First-principles data

Nb2 O8 Ti1 V1 (No. 71)
functional: SevenNet-0 (machine-learned potential)
remark: doubtful: the cell and its end members may not have kept one structure
mixing energy relative to VNbO4 and TiNbO4 in the Cmm2 structure: -20.28 meV atom⁻¹